Calculated properties

Calculations on orthorhombic Rb₂Cs₂TeHI (No. 44) with HSE06 yield an average distance from Rb to the nearest atom of 2.920 angstrom.